DFT results

Rb2AgBrF3 in Amm2 was studied in r2SCAN meta-GGA, where its DOS effective mass m_d* of the conduction band equals 14 m_0, its N_c at room temperature equals 1.3e+21 cm⁻³, its separation between the lowest conduction band and the next one of the same spin equals 2.89 eV, its hole mass equals 1.6 m_0, its valence-band density-of-states effective mass equals 7.4 m_0 and its N_v at room temperature equals 5.1e+20 cm⁻³. Within r2SCAN+rVV10, As2Se2Cl in P-1 is found to have a DOS effective mass m_d* of the conduction band of 2.1 m_0, a N_c at room temperature of 7.8e+19 cm⁻³, an energy separation between the two lowest conduction bands of 0.14 eV, a hole mass of 1.1 m_0, a valence-band density-of-states effective mass of 2.3 m_0 and a N_v at room temperature of 8.6e+19 cm⁻³. Within r2SCAN+rVV10, RbGdSeS in R3m is found to have a DOS effective mass m_d* of the conduction band of 1.1 m_0, a N_c at room temperature of 3e+19 cm⁻³, a separation between the lowest conduction band and the next one of the same spin of 0.26 eV, a hole mass of 0.92 m_0, a valence-band density-of-states effective mass of 1.7 m_0 and a N_v at room temperature of 5.6e+19 cm⁻³. RbNiFeF6 in P312 was studied in r2SCAN+U, where its DOS effective mass m_d* of the conduction band equals 21 m_0, its N_c at room temperature equals 2.3e+21 cm⁻³, its separation between the lowest conduction band and the next one of the same spin equals 0.01 eV, its spin splitting between the conduction band edges equals 2.00 eV, its hole mass equals 44 m_0 and its valence-band density-of-states effective mass equals 23 m_0. FeUO4 in Pca21 was studied in r2SCAN+U, where its DOS effective mass m_d* of the conduction band equals 38 m_0, its N_c at room temperature equals 5.8e+21 cm⁻³, its separation between the lowest conduction band and the next one of the same spin equals 0.00 eV, its hole mass equals 16 m_0, its valence-band density-of-states effective mass equals 12 m_0 and its N_v at room temperature equals 9.8e+20 cm⁻³. Cs2CN2 in Immm was studied in r2SCAN+rVV10, where its DOS effective mass m_d* of the conduction band equals 0.59 m_0, its N_c at room temperature equals 1.1e+19 cm⁻³, its energy separation between the two lowest conduction bands equals 1.36 eV, its hole mass equals 1.9 m_0, its valence-band density-of-states effective mass equals 1.9 m_0 and its N_v at room temperature equals 6.8e+19 cm⁻³. TlNi(BO3)2 in R-3 was studied in r2SCAN+U, where its DOS effective mass m_d* of the conduction band equals 1.7 m_0, its N_c at room temperature equals 5.6e+19 cm⁻³, its separation between the lowest conduction band and the next one of the same spin equals 2.81 eV, its spin splitting between the conduction band edges equals 1.97 eV, its hole mass equals 1.6 m_0 and its valence-band density-of-states effective mass equals 1.6 m_0. Within r2SCAN+U+rVV10, CsBiVI6 in P312 is found to have a DOS effective mass m_d* of the conduction band of 3.4 m_0, a N_c at room temperature of 1.6e+20 cm⁻³, a separation between the lowest conduction band and the next one of the same spin of 0.02 eV, a spin splitting between the conduction band edges of 0.01 eV, a hole mass of 6.6 m_0 and a valence-band density-of-states effective mass of 4.8 m_0.